Within HSE06+D3(BJ), C$_{2}$H$_{4}$P$_{4}$ (space group Cc) (remark: doubtful: it includes the strain energy of another functional's geometry) is found to have a formation energy per atom of 0.2 eV per atom. Within r²SCAN, CdCu$_{2}$GeS$_{3}$Se (space group Cm) (Cm configuration, 50% heteroatomic pairs) is found to have a formation energy per atom of -0.5 eV per atom. N$_{2}$NbTiZr (space group R3m) was studied in RPA@r2SCAN, where its formation energy per atom equals -1.4 eV per atom. Within HSE06, Hg$_{3}$S$_{5}$SeZn$_{3}$ (space group P1) (remark: doubtful: it includes the strain energy of another functional's geometry) is found to have a formation energy per atom of -0.6 eV per atom. Cu4Ge2SeSTe4 (space group Cm) was studied in MS-B86bl (remark: doubtful: it includes the strain energy of another functional's geometry), where its formation energy per atom equals -0.1 eV per atom. CoNiPdV (space group Pmmm) was studied in PBEsol, where its formation energy per atom equals -0.2 eV per atom. AuBa$_{2}$In$_{4}$Ir (space group Amm2) was studied in N12 (remark: doubtful: it includes the strain energy of another functional's geometry), where its formation energy per atom equals -0.4 eV per atom. Al$_{6}$PtRu$_{5}$ (space group Cmmm) was studied in PET-OMat-S (machine-learned potential), where its formation energy per atom equals -0.7 eV per atom. ScMn2 (space group Fd-3m) was studied in HSE06 (remark: doubtful: the cell isn't fully relaxed), where its formation energy per atom equals 0.5 eV per atom. AlCa$_{2}$O$_{4}$ (space group I4/mmm) was studied in PBEsol, where its formation energy per atom equals -2.8 eV per atom. Within LDA, NaGaAs (space group C2/m) (remark: doubtful: it includes the strain energy of another functional's geometry) is found to have a formation energy per atom of -0.4 eV per atom. Within rev-vdW-DF2, chromium disulfide (space group Pa$\bar{3}$) is found to have a formation energy per atom of -0.7 eV per atom. Within PBEsol, B2S3 (space group P3121) is found to have a formation energy per atom of -0.3 eV per atom. Measurements on B2S3 (phase not stated) find a formation enthalpy of -240.6 kJ/mol (298 K). Bi$_{2}$Po$_{3}$ (space group R$\bar{3}$m) was studied in PET-MAD-S 1.6+D3(BJ) (machine-learned potential), where its formation energy per atom equals -0.1 eV per atom. Ba2Y2O5 (space group C2/m) was studied in vdW-DF2 (remark: doubtful: it includes the strain energy of another functional's geometry), where its formation energy per atom equals -3.5 eV per atom. Within r2SCAN+rVV10, O$_{2}$SnZn (space group P2$_{1}$/m) (remark: doubtful: it includes the strain energy of another functional's geometry) is found to have a formation energy per atom of -1.4 eV per atom.